{"compound": "Co2Th", "space_group": "Cmmm", "method": "DFT-r2SCAN", "density [g/cm^3]": 10.42, "E_coh per atom [eV per atom]": 5.21, "electronic DOS g(E_F) [per eV per atom]": 0.735}